Simulation summary

crystal & symmetry & functional & result \\
\hline
trigonal cesium hexafluoroosmate(IV) & P$\bar{3}$m1 & r²SCAN & size of the spin moment per osmium atom with spin-orbit interaction included 0.93 μ_B \\
rhombohedral NaTl$_{2}$V$_{3}$F$_{12}$ & R$\bar{3}$m & r2SCAN+U & size of the spin moment per vanadium atom with spin-orbit interaction included 1.52 μ_B; total spin magnetic moment with spin-orbit coupling 6.00 μB per formula unit \\
monoclinic NpAsS & P2$_{1}$/m & r²SCAN & size of the spin moment per neptunium atom with spin-orbit interaction included 3.47 μ_B; total spin magnetic moment with spin-orbit coupling 3.83 μB per formula unit \\
monoclinic Li$_{3}$LaPu$_{2}$S$_{6}$ & C2/m & r²SCAN & size of the spin moment per plutonium atom with spin-orbit interaction included 4.53 μ_B \\
Ag2PbInCl8 & P2/m & r2SCAN+rVV10 & size of the spin moment per silver atom with spin-orbit interaction included 0.20 μ_B; total spin magnetic moment with spin-orbit coupling 1.00 μB per formula unit \\
tetragonal CoPd$_{2}$Pt & P4mm & r²SCAN & size of the spin moment per cobalt atom with spin-orbit interaction included 2.26 μ_B; size of the spin moment per platinum atom with spin-orbit interaction included 0.34 μ_B; total spin magnetic moment with spin-orbit coupling 2.99 μB per formula unit \\
monoclinic Tl$_{2}$Mn$_{2}$ZrS$_{4}$ & C2/m & r²SCAN & size of the spin moment per manganese atom with spin-orbit interaction included 3.72 μ_B; size of the spin moment per zirconium atom with spin-orbit interaction included 0.48 μ_B \\
monoclinic Rb$_{3}$La$_{2}$PuTe$_{6}$ & C2/m & r2SCAN+rVV10 & size of the spin moment per plutonium atom with spin-orbit interaction included 4.80 μ_B; total spin magnetic moment with spin-orbit coupling 4.87 μB per formula unit \\
orthorhombic V$_{3}$Ru$_{3}$Pt$_{2}$ & Pmmm & r²SCAN & size of the spin moment per ruthenium atom with spin-orbit interaction included 0.32 μ_B; total spin magnetic moment with spin-orbit coupling 1.50 μB per formula unit \\
monoclinic Li$_{4}$FeHfO$_{6}$ & C2 & r2SCAN+U & size of the spin moment per iron atom with spin-orbit interaction included 3.34 μ_B \\
Hf3MnFe2 & P4/mmm & r²SCAN & size of the spin moment per manganese atom with spin-orbit interaction included 2.90 μ_B; size of the spin moment per iron atom with spin-orbit interaction included 1.19 μ_B \\
tetragonal MnPt$_{6}$Sn & P4/mmm & r²SCAN & size of the spin moment per manganese atom with spin-orbit interaction included 4.13 μ_B; total spin magnetic moment with spin-orbit coupling 4.99 μB per formula unit \\
Na2LiUS4 & P2/m & r²SCAN & size of the spin moment per uranium atom with spin-orbit interaction included 1.06 μ_B \\
FePd2Pt & P4/mmm & r²SCAN & size of the spin moment per iron atom with spin-orbit interaction included 3.55 μ_B; size of the spin moment per palladium atom with spin-orbit interaction included 0.36 μ_B; size of the spin moment per platinum atom with spin-orbit interaction included 0.42 μ_B; total spin magnetic moment with spin-orbit coupling 4.53 μB per formula unit \\
monoclinic Al$_{2}$PuAmO$_{6}$ & Cm & r²SCAN & size of the spin moment per plutonium atom with spin-orbit interaction included 4.24 μ_B; size of the spin moment per americium atom with spin-orbit interaction included 5.50 μ_B; total spin magnetic moment with spin-orbit coupling 10.70 μB per formula unit \\
trigonal CrTeS & P3m1 & r2SCAN+rVV10 & size of the spin moment per chromium atom with spin-orbit interaction included 2.62 μ_B; size of the spin moment per tellurium atom with spin-orbit interaction included 0.16 μ_B; total spin magnetic moment with spin-orbit coupling 2.58 μB per formula unit \\
tetragonal neptunium trioxide & I4/mcm & r²SCAN & size of the spin moment per neptunium atom with spin-orbit interaction included 0.87 μ_B \\
W2FeB2 & Immm & r²SCAN & size of the spin moment per iron atom with spin-orbit interaction included 1.62 μ_B \\
tetragonal Ba$_{2}$IrN$_{2}$ & I4/mmm & r²SCAN & size of the spin moment per iridium atom with spin-orbit interaction included 0.17 μ_B; total spin magnetic moment with spin-orbit coupling 0.61 μB per formula unit \\
triclinic Ac$_{2}$AuIrO$_{8}$ & P$\bar{1}$ & r²SCAN & size of the spin moment per iridium atom with spin-orbit interaction included 0.50 μ_B \\
rhombohedral Cs$_{4}$CeAc$_{3}$S$_{8}$ & R$\bar{3}$m & r2SCAN+rVV10 & size of the spin moment per cerium atom with spin-orbit interaction included 0.99 μ_B; total spin magnetic moment with spin-orbit coupling 0.99 μB per formula unit \\
rhombohedral Ac$_{2}$NbVO$_{6}$ & R$\bar{3}$ & r2SCAN+U & size of the spin moment per niobium atom with spin-orbit interaction included 0.35 μ_B; size of the spin moment per vanadium atom with spin-orbit interaction included 2.09 μ_B; total spin magnetic moment with spin-orbit coupling 2.00 μB per formula unit \\
tetragonal Ba$_{5}$MgAu$_{2}$ & I4/mcm & r²SCAN & size of the spin moment per magnesium atom with spin-orbit interaction included 0.18 μ_B; total spin magnetic moment with spin-orbit coupling 0.11 μB per formula unit \\
rhombohedral Mg$_{2}$Ni$_{3}$Ir & R$\bar{3}$m & r²SCAN & size of the spin moment per nickel atom with spin-orbit interaction included 0.20 μ_B; total spin magnetic moment with spin-orbit coupling 0.58 μB per formula unit \\